Calculated properties

DFT (LDA) run on an SnS-type monolayer of SnS at the transition state of uniform polarization reversal, doped by two symmetric gates, carriers at 300 K, atoms held fixed (remark: not checked against measurements) finished: electronic free energy relative to its polar form with 10×10¹³ holes per cm² = -0.5 meV per 4-atom cell, electronic free energy relative to its polar form with 3×10¹³ holes per cm² = -0.28 meV per 4-atom cell, electronic free energy relative to its polar form with 1×10¹³ holes per cm² = 0.28 meV per 4-atom cell, electronic free energy relative to its polar form with no carriers = 0.73 meV per 4-atom cell, electronic free energy relative to its polar form with 1×10¹³ electrons per cm² = 0.9 meV per 4-atom cell, electronic free energy relative to its polar form with 3×10¹³ electrons per cm² = 1.24 meV per 4-atom cell